Computed values

compound; case; theory; remark; result
Sn(NMe2)4 adsorbed on β-Si3N4(0001) with 6.0 F and 6.0 NH per nm²; coverage 0.67 per nm², intact; RPBE-D3//r2SCAN+rVV10; not checked against measurements; electronic adsorption energy ΔE_ads, exothermic negative -0.65 eV
N,N'-dimethylacetamidine adsorbed on hydroxylated α-Al2O3(0001), with 15.3 bridging OH per nm²; coverage 0.73 per nm², intact; rev-vdW-DF2//r2SCAN+rVV10; not checked against measurements; electronic adsorption energy ΔE_ads, exothermic negative -0.86 eV
H2O adsorbed on α-quartz SiO2(0001) with 9.7 F per nm²; coverage 0.70 per nm², intact; RPA@PBEsol//r2SCAN+rVV10; not checked against measurements; electronic adsorption energy ΔE_ads, exothermic negative -0.23 eV
NiCl2 adsorbed on Al/Ni-terminated NiAl(110); -; RPBE//rev-vdW-DF2; the same calculation in rev-vdW-DF2 missed its lab check; "adsorbate binding energy (negative = attractive) -2.00 eV; formation energy relative to Ni(s), HCl(g) and H2(g) -1.04 eV"
incoming Br atom adsorbed on Mo(110) with 8.0 N per nm² already on the surface; 1.12 nm² cell; r2SCAN+rVV10//rev-vdW-DF2; the same calculation in rev-vdW-DF2 missed its lab check on clean surfaces; "adsorbate binding energy (negative = attractive) -3.09 eV; change in adsorbate binding energy from the clean surface (positive = weakened, negative = strengthened) 1.15 eV"
CH4 adsorbed on hydroxylated monoclinic HfO2(-111), with 2.3 terminal OH and 2.3 bridging OH per nm²; coverage 0.76 per nm², intact; RPA+rSE@PBEsol//r2SCAN+rVV10; not checked against measurements; electronic adsorption energy ΔE_ads, exothermic negative -0.27 eV
CF3COOH adsorbed on silicon (100)-(2×1) with one OH and one H on every dimer, the OH groups lined up on the same side of the row; coverage 0.85 per nm², intact; rev-vdW-DF2//r2SCAN+rVV10; "not checked against measurements; at best metastable, as a reacted form is lower in r2SCAN+rVV10"; electronic adsorption energy ΔE_ads, exothermic negative -0.78 eV
MoO2Cl2 on an otherwise clean Pt(111) surface; coverage 0.94 per nm², intact; r2SCAN+rVV10; "this method missed its lab check; the program warned about an electronic state; partly dissociated, with a bond stretched by over 18%"; electronic adsorption energy ΔE_ads, exothermic negative -1.71 eV
CO adsorbed on CO-covered Ru(0001) (initial coverage 5.9 per nm²); 1.02 nm² cell; r2SCAN+rVV10//rev-vdW-DF2; the same calculation in rev-vdW-DF2 missed its lab check on clean surfaces; "adsorbate binding energy (negative = attractive) -2.06 eV; change in adsorbate binding energy from the clean surface (positive = weakened, negative = strengthened) 0.16 eV"
adsorbed CH3CN on Cu(111); -; optB88-vdW//rev-vdW-DF2; the same calculation in rev-vdW-DF2 missed its lab check; "adsorbate binding energy (negative = attractive) -0.50 eV; formation energy referenced to gas-phase CH4, NH3 and H2 2.80 eV"
adsorption system of BF3 on hydroxylated TiO2(001) (anatase), 4.7 terminal OH nm^-2; coverage 0.78 per nm², intact; HSE06-D3//r2SCAN+rVV10; "not checked against measurements; the real surface's reconstruction is left out"; electronic adsorption energy ΔE_ads, exothermic negative -0.97 eV
SiH3Br adspecies on the Si termination of C54 TiSi2(111); -; optB88-vdW//rev-vdW-DF2; "the same calculation in rev-vdW-DF2 missed its lab check; a pose with a barely broken bond is lower; some starts fell apart, so it may be short-lived"; "adsorbate binding energy (negative = attractive) -0.39 eV; formation energy referenced to gas-phase SiH4, HBr and H2 -1.15 eV"
SiH3N(C(CH3)(NCH3))(CH3) adsorbed on Ni/Si-terminated NiSi(010) (axes b < a < c); -; RPBE//rev-vdW-DF2; the same calculation in rev-vdW-DF2 missed its lab check; "adsorbate binding energy (negative = attractive) -0.50 eV; formation energy with CH4(g), NH3(g), SiH4(g) and H2(g) as reference species 4.77 eV"
H2O2 adsorbate on 4H-SiC(0001) with a complete Si–H termination layer; coverage 1.02 per nm², intact; HSE06-D3//r2SCAN+rVV10; "not checked against measurements; at best metastable, as a reacted form is lower in r2SCAN+rVV10"; electronic adsorption energy ΔE_ads, exothermic negative -0.17 eV
MoOCl2(ads) on Mo5Si3(110) with Si termination; -; optB88-vdW//rev-vdW-DF2; the same calculation in rev-vdW-DF2 missed its lab check; "adsorbate binding energy (negative = attractive) -3.92 eV; formation energy ΔEf with respect to solid molybdenum and gaseous HCl, H2O and H2 -3.14 eV"
WF6 adsorbed on TiN(111), with a full layer of O in the places of the next N, and H on one O in three; coverage 1.08 per nm², intact; r2SCAN+rVV10; "not checked against measurements; an idealized termination"; electronic adsorption energy ΔE_ads, exothermic negative -0.97 eV
Cu(hfac)(vtms) adsorbed on Al-terminated θ-CuAl2(001); hfac: hexafluoroacetylacetonate, vtms: vinyltrimethylsilane, SiC5H12; rev-vdW-DF2; this method missed its lab check; "adsorbate binding energy (negative = attractive) -3.35 eV; formation energy (against Cu(s), CH4(g), SiH4(g), H2O(g), HF(g) and H2(g)) 9.57 eV"
SiCl4 adsorbed on H-terminated diamond(111) (one H per surface C); coverage 1.14 per nm², intact; ωB97M-V//r2SCAN+rVV10; not checked against measurements; electronic adsorption energy ΔE_ads, exothermic negative -0.42 eV
atomic H adsorbed on W(110), with half a layer of O in threefold hollows (2×1); coverage 0.88 per nm²; r2SCAN+rVV10; not checked against measurements; "electronic adsorption energy ΔE_ads, exothermic negative -2.88 eV; adsorption energy using one-half the total energy of free H2 as the zero -0.54 eV"
CH3I/MoSi2(10-11) (hexagonal phase, Si termination); -; RPBE//rev-vdW-DF2; the same calculation in rev-vdW-DF2 missed its lab check; "adsorbate binding energy (negative = attractive) 0.07 eV; formation energy referenced to gas-phase CH4, HI and H2 0.81 eV"
CH3CH(CH3)CH(CH3)CH3(ads) on RuAl(100) with Al termination; -; r2SCAN+rVV10//rev-vdW-DF2; the same calculation in rev-vdW-DF2 missed its lab check; "adsorbate binding energy (negative = attractive) -0.51 eV; reaction energy of formation from gaseous CH4 and gaseous H2 3.08 eV"
H2 on C-precovered Ir(111) (3.9 C/nm²); 1.03 nm² cell; RPBE//rev-vdW-DF2; "the same calculation in rev-vdW-DF2 missed its lab check on clean surfaces; an adsorbed state may be short-lived; only a state on top of the layer, and a chemisorbed one may have been missed"; adsorbate binding energy (negative = attractive) 0.01 eV
cyclo-CH(SiI3)CHCHCHCH_ads at the Co/Si-terminated CoSi(100) surface; -; RPBE//rev-vdW-DF2; the same calculation in rev-vdW-DF2 missed its lab check; "adsorbate binding energy (negative = attractive) -0.28 eV; formation energy with HI(g), SiH4(g), CH4(g) and H2(g) as reference species 4.60 eV"
AlMe2Cl adsorbed on fluorinated monoclinic ZrO2(001), with 7.5 bridging F per nm²; coverage 0.93 per nm², intact; rev-vdW-DF2//r2SCAN+rVV10; "not checked against measurements; counts from the monomer, though the vapour can be largely dimers"; electronic adsorption energy ΔE_ads, exothermic negative -1.73 eV
HCHO adsorbed on Si-terminated PtSi(011) (axes b < a < c); -; r2SCAN+rVV10//rev-vdW-DF2; the same calculation in rev-vdW-DF2 missed its lab check; "adsorbate binding energy (negative = attractive) -2.35 eV; formation energy referenced to gas-phase CH4, H2O and H2 0.26 eV"
SF6(ads) on Si0.5Ge0.5(100)-(2×1)-Cl, with two Cl per dimer, one on each atom; coverage 0.82 per nm², intact; r2SCAN+rVV10; "not checked against measurements; one random arrangement of the alloy"; electronic adsorption energy ΔE_ads, exothermic negative -0.20 eV
adsorbed HCl on an isolated S-deficient MoS2 monolayer, one out of every 16 upper-face S atoms being absent; coverage 0.72 per nm², intact; RPA+rSE@PBEsol//r2SCAN+rVV10; not checked against measurements; electronic adsorption energy ΔE_ads, exothermic negative -0.20 eV